Calculated properties

Task: estimate the r²SCAN+rVV10 with independent particles and G0W0's gap, where absorption reaches 1 per μm result for NaBa3SnSb [Pmn21] (gap: G0W0, wavelength: 1064, thickness: 500).
Answer: photon energy at which absorption reaches 1 per μm 0.66 eV

Task: estimate the r²SCAN+rVV10 with independent particles and HSE06's gap, where absorption reaches 1 per μm result for LiCuS [P63/mmc].
Answer: photon energy at which absorption reaches 1 per μm 2.17 eV